crystal; space group; theory; remark; result
Na2MgZrTe4; P2/m; r2SCAN with spin–orbit coupling; -; "valence spin splitting 0.00 meV; valence spin splitting coefficient α 0.00 eV Å; conduction spin splitting 0.00 meV; conduction spin splitting coefficient α 0.00 eV Å"
HoIrSn; P-62m; r²SCAN; -; "electrons per atom (filled shells, Ho 5d) 2.1; band centre from the Fermi level (filled shells, Ho 5d) -2.67 eV; electrons per atom (filled shells, Ir 5d) 8.1; band centre from the Fermi level (filled shells, Ir 5d) -2.50 eV; electrons per atom (filled shells, Sn 5s) 1.3; band centre from the Fermi level (filled shells, Sn 5s) -7.97 eV"
KH3P2O6; P21/c; r²SCAN; -; bulk modulus 26 GPa
CaY3Mg4; P4/mmm; r²SCAN; -; "field gradient Vzz (Ca) 0.24 ×10²¹ V/m²; field gradient's asymmetry (Ca) 0.00; quadrupole coupling size (Ca) 0.235 MHz; highest NQR line (Ca) 0.050 MHz; field gradient Vzz (Mg) 0.25 ×10²¹ V/m²; field gradient's asymmetry (Mg) 0.94"
ScAu5; Cmmm; r²SCAN; -; "plasma frequency 5.52 eV; rms Fermi velocity 7.69 ×10⁵ m/s; resistivity times mean free path 13.0 ×10⁻¹⁶ Ω m²; lowest plasma frequency 4.65 eV; highest plasma frequency 6.06 eV; resistivity times mean free path along best axis 10.8 ×10⁻¹⁶ Ω m²"
CsRbK2V2O7; C2/m; r²SCAN; -; "field gradient Vzz (Cs) 5.49 ×10²¹ V/m²; field gradient's asymmetry (Cs) 0.67; quadrupole coupling size (Cs) 0.455 MHz; highest NQR line (Cs) 0.093 MHz; field gradient Vzz (Rb) 6.63 ×10²¹ V/m²; field gradient's asymmetry (Rb) 0.29"
TaRu5Si4; P4/mmm; r²SCAN; metallic, and in good metals electrons carry most of the heat; "bulk over shear modulus 2.78; longitudinal sound speed 6.33 km/s; transverse sound speed 3.12 km/s; mean sound speed 3.50 km/s; Debye temperature 444 K; minimum lattice thermal conductivity 1.3 W/(m K)"
Hf2MnCu; Fm-3m; r²SCAN; -; "interband ε2 (0.5 eV) 45; interband ε2 (0.75 eV) 39; interband ε2 (1 eV) 30; interband ε2 (1.25 eV) 33; interband ε2 (1.5 eV) 25; interband ε2 (2 eV) 22"
Mg10In6Ga; P-31m; r²SCAN; -; "interband ε2 (3 eV) 7.6; interband ε2 (5 eV) 1.4"
Fr2Mg2S3; C2/m; r2SCAN with spin–orbit coupling; -; "valence spin splitting 0.00 meV; valence spin splitting coefficient α 0.00 eV Å; conduction spin splitting 0.00 meV; conduction spin splitting coefficient α 0.00 eV Å"
Rb2BiScTe4; P2/m; r2SCAN+rVV10; -; formation energy -1.09 eV per atom
SrGa2O4; Ama2; r²SCAN; -; "electron mass (along c) 0.35 m_e; electron mass (along b) 0.39 m_e; electron mass (along a) 0.41 m_e"
Cs4USe5; I4; r2SCAN+rVV10; -; volume 39.7 Å³ per atom
K2Mg3H8; C2/m; HSE06; -; calculated band gap 4.41 eV
CsK2OsO4; I-4m2; r2SCAN shifted to the HSE06 gap; -; "refractive index at 589 nm (across c) 2.10; refractive index at 589 nm (along c) 1.73"
Y2Rh2Zn; Immm; r²SCAN; -; formation energy -0.82 eV per atom